Calculated properties

orthorhombic Ga<sub>2</sub>Pt<sub>4</sub>CdMg [Cmmm, #65] by r²SCAN => energy of formation -0.6 eV/atom
monoclinic TlAl<sub>7</sub>Ir<sub>2</sub>Ba<sub>2</sub> [P2/m, #10] by HSE06 => energy of formation -0.5 eV/atom